DFT results

When Ba on In's site in InAl3P4 in P-43m (an ordered alloy) is calculated with r2SCAN with HSE06 band edges (remark: a further charge may be stable; this method missed its lab check), the highest stable defect charge state is 1 e and the lowest stable charge state is -1 e. We ran r²SCAN on an O atom (bonded to 2 Ga and 1 Zn; 2.76 Å from the defect) at an O vacancy with one H 3.1 Å away (charge -1; as H on metal; the missing O was bonded to 3 Ga; the metals nearest to the vacant site are Ga at 1.6 Å, Ga at 2.3 Å, Ga at 2.6 Å, Ga at 3.0 Å and Zn at 3.2 Å) in amorphous mixed oxide of indium, gallium and zinc in the atomic proportions 1:4:1 (remark: such values missed their lab check; a learned potential made the glass; it may ionize in a larger cell; metals trap two of the electrons, and in HSE06 such forms are almost never as stable as charge +1; includes a lasting rearrangement of the glass) and found that its electric quadrupole coupling constant C_Q of the O-17 nucleus is -5.74 MHz and its quadrupolar asymmetry parameter η_Q is 0.85. We ran harmonic transition-state theory on RPBE//rev-vdW-DF2 on the reaction Mo(PhEt)2* → Mo(cyclo[C(CHCH3)CHCHCHCHCH])(PhEt)* + H* on Mo(110) precovered with 0.6 PhEt per nm² (1.75 nm² cell, PhEt: ethylbenzene) (remark: may be too fast, as any rise to the separated fragments isn't counted; the reactant is unbound in this method, so this means little) and found that its log10 of the forward rate coefficient in s⁻¹ at 200 °C is 9.4, its log10 of the forward rate coefficient in s⁻¹ at 300 °C is 10.2 and its log10 of the forward rate coefficient in s⁻¹ at 400 °C is 10.7. When the decomposition of chemisorbed or physisorbed HfH(NH2)Cl to surface-bound Hf(NH2)Cl and H on Hf/N-terminated HfN(100) is calculated with r2SCAN+rVV10//rev-vdW-DF2 (remark: this method puts whole depositions too far uphill), the surface reaction energy ΔE, each adsorbate in its own cell is 0.30 eV. We ran HSE06 + one-dimensional multiphonon theory on P on Al's site in wurtzite AlN in P63mc (net spin 1 μB at charge +1 and 0 μB at charge 0, in a metastable form at charge 0) (remark: one charge is never the lowest (negative U); the carrier changes its orbital on the way; one vibration describes it poorly; from an extrapolated curve; such values missed their lab check badly, and real capture can be far faster) and found that its direct MPE electron capture cross section at room temperature (initial charge +1) is 9.3e-14 cm², its direct MPE electron capture cross section at 150 K (initial charge +1) is 2e-13 cm², its direct MPE electron capture cross section at 450 K (initial charge +1) is 5.7e-14 cm², its electron capture coefficient C_n at room temperature by direct multiphonon capture, initial charge state +1 is 2e-06 cm³/s and its E_a of the electron capture cross section around 300 K, defect initially in charge state +1 is -0.03 eV. When HfO2 (polar orthorhombic Pca2₁) doped with Sr on 6.25% of the cation sublattice and charge-balanced by vacancies on 3.12% of O sites (clamped to the polar phase's (111) plane at -2% biaxial strain, in its own lowest orientation, one quasi-random Hf30Sr2O62 cell) is calculated with HSE06 on r2SCAN+rVV10 geometries (remark: not checked against measurements), the highest occupied level relative to that of the polar Pca2_1 film, aligned at the anions is 0.00 eV and the CBM position referenced to the CBM of the polar Pca21 film, using anion alignment is 0.00 eV. When substitutional Si on the Hf site adjacent to substitutional Si on the Hf site (Si_Hf–Si_Hf) in monoclinic hafnium dioxide in #14 (net spin 1 μB at charge +1 and 0 μB at charge 0) is calculated with HISS (remark: such values missed their lab check), the ħΩ (charge +1, +1/0 configuration coordinate) is 29 meV, the structural relaxation energy of the q = 0 state from the atomic positions of the q = +1 state is 2.00 eV, the mean number of phonons emitted (Huang–Rhys factor) on relaxing in charge state 0 from the charge +1 geometry is 56, the ħΩ (charge 0, +1/0 configuration coordinate) is 33 meV and the spectral width of the emission at T = 0 K (e⁻ capture, initial q = +1) is 0.68 eV. When Ta/N co-doped ZrO2 (antipolar o-phase, Pbca, 6.25% Ta on cation sites, 3.12% N on anion sites) (stress-free, one quasi-random Zr30Ta2O62N2 cell) is calculated with PBEsol (remark: not checked against measurements), the calculated VBM–CBM gap (counting any defect levels) is 3.30 eV.